DFT results

Formula; Symmetry; System; Method; Remark; Result
LaRhPdSi2; I-4m2; -; SevenNet-l3i5 (machine-learned potential); -; bulk modulus B 124 GPa
HfTi6SiC4; P-6m2; -; optB88-vdW; -; density of states within about 0.4 eV of the Fermi energy 0.465 states/eV per atom
Ga5P2As2Sb; Cm; -; PET-OMAD-S (machine-learned potential); -; "transverse wave speed cT in a polycrystalline solid 2.724 km/s; Debye temperature ΘD from the average sound velocity 318.9 K"
GeTe; -; sheet; HSE06 hybrid DFT; doubtful; electron affinity χ 3.39 eV
YFeB(100); P4/nmm; 12.3 Å film; r2SCAN meta-GGA; doubtful; work function Φ 3.82 eV
AcZn2PN4; I-42m; neutral Zn vacancy, 32-atom cell; DFT (PBEsol); doubtful: the moment doesn't fit the electron count, so bands are partly filled on this k-mesh; "net spin magnetization integrated over the cell 0.785 μB; highest spin magnetic moment among all atomic sites 0.043 μB"
Ti2Nb8Ge3Si3; P1; H(i)^× center, 32-atom cell; DFT (PBEsol); -; density of states within about 0.4 eV of the Fermi energy 0.627 states/eV per atom
A15 V3Co; -; Ge(Co) center, 1 in 8; r2SCAN meta-GGA; -; "lattice parameter a 4.630 Å; average distance from the dopant site to its 12 nearest neighbors 2.612 Å; ΔV_atom/V_atom 0.955 %"